Simulation summary

GGA-PBEsol predicts that SnCuInAg (Pm) (-3% uniaxial strain along [001]) has a volume of 19.4 Å³ per atom.
MACE-MPA-0 (machine-learned potential) predicts that Zn4CdS4Se (R3m) (-2.4% uniaxial strain along [11-20]) has a volume of 21.8 Å³ per atom.